DFT results

DFT (r2SCAN) run on AlCrRh4Ga2 in P4/mmm finished: volume per atom = 13.5 A^3/atom
hybrid DFT (HSE06) run on Si5CSn4 in R3m, under 3 GPa pressure finished: density of electronic states g(E) within roughly 0.2 eV on either side of the Fermi level = 0.028 states/eV per atom
DFT (PBEsol) run on Nb3GaN in Cmcm, +1.6% biaxial strain in the (001) plane, other dimensions held finished: density of electronic states g(E) within roughly 0.2 eV on either side of the Fermi level = 0.514 states/eV per atom, strain energy = 10.74 meV atom⁻¹, direction-averaged in-plane stress σ_ip (positive for tension) = 7.244 GPa
HISS run on Hf4MnPd3 in P4/mmm finished: density of electronic states g(E) within roughly 0.2 eV on either side of the Fermi level = 0.469 states/eV per atom
DFT (PBEsol) run on CaMg6La in P-6m2 finished: volume per atom = 26.5 A^3/atom
DFT (PBEsol) run on GdMnSi in P4/nmm, +1% biaxial strain in the (100) plane, other dimensions held finished: density of electronic states g(E) within roughly 0.2 eV on either side of the Fermi level = 0.652 states/eV per atom, spin polarization near the Fermi level = -4.10 %, largest local magnetic moment (spin contribution) = 6.904 μ_B, strain energy = 1.867 meV atom⁻¹, direction-averaged in-plane stress σ_ip (positive for tension) = 1.845 GPa
DFT (PBEsol) run on Fe5Ir in Cmmm, at 7.5 GPa finished: density of electronic states g(E) within roughly 0.2 eV on either side of the Fermi level = 0.974 states/eV per atom, spin polarization near the Fermi level = 19.62 %, largest local magnetic moment (spin contribution) = 2.400 μ_B
BLYP+D3(BJ) run on BaP2O4H4 in Ccce, uniaxially strained by -0.5% along [001] (remark: doubtful: it relaxed to a cell whose proportions differ from the given one's by over 8%) finished: calculated band-gap energy = 4.56 eV
SevenNet-0 (machine-learned potential) run on CdAl4Sb4Se in R3m finished: B_0 = 48 GPa
WC run on cobalt monoboride in Pnma, [100]–[010] shear strain: +4.5% finished: calculated band-gap energy = 0.00 eV; vs measured: unstrained CoB (Pnma): band gap 0 eV (a metal, no gap)
DFT (LDA) run on AgMnF3 in Pm-3m (remark: without LO-TO splitting) finished: highest optical phonon frequency at Γ = 520 cm⁻¹
DFT (PBEsol) run on Ti5WIr4 in P4/mmm finished: volume per atom = 14.8 A^3/atom